formula; symmetry; case; functional; remark; formation energy E_f [eV]
Zn7S6Se; Imm2; neutral Zn vacancy (site 2 of 4), 28-atom cell, from the pure elements; r²SCAN; -; 4.61
AlGa6N7; Cm; neutral nitrogen vacancy (V(N)) (site 1 of 7), 28-atom cell, from the pure elements; vdW-DF3-opt1; doubtful: it includes the strain energy of another functional's geometry; 3.76
ordered ZnSe0.25Te0.75; Pmm2; neutral tellurium vacancy (V(Te)) (site 1 of 2), 32-atom cell, from the pure elements; HSE06; -; 3.33
anti-K2NiF4-type Bi2Ca4O; -; neutral calcium vacancy (V(Ca)) (14-fold site), 35-atom cell, from the pure elements; PBEsol; -; 3.22
Ag4YMg8; C2/m; neutral magnesium on the silver site (Mg(Ag)), 26-atom cell, from the pure elements; r²SCAN; -; 0.39
ScY4S5; I4/mmm; neutral sulfur vacancy (V(S)) (next to 6 Y), 50-atom cell, from the pure elements; MACE-MPA-0 (machine-learned potential); -; 3.77
cobalt phosphoselenide; P2_13; neutral selenium vacancy (V(Se)), 48-atom cell, from the pure elements; PBEsol; -; 3.74
ordered AlP0.25As0.25Sb0.5; R3m; neutral antimony on the aluminum site (Sb(Al)) (next to 1 As and 3 P), 32-atom cell, from the pure elements; r²SCAN; -; 2.34
Ni2Co7Hf3; C2/m; neutral cobalt on the hafnium site (Co(Hf)) (20-fold site), 36-atom cell, from the pure elements; r²SCAN; -; 3.30
CuIrO4; I4_1md; neutral copper on the iridium site (Cu(Ir)), 24-atom cell, from the pure elements; MACE-MPA-0 (machine-learned potential); -; 2.40
GaRh5S8; I-4m2; neutral rhodium vacancy (V(Rh)) (4-fold site), 28-atom cell, from the pure elements; PBEsol; -; 0.37
Pd3MnCa2As4; P-4m2; neutral manganese on the palladium site (Mn(Pd)) (4-fold site), 30-atom cell, from the pure elements; r2SCAN+rVV10; doubtful: it includes the strain energy of another functional's geometry; 0.32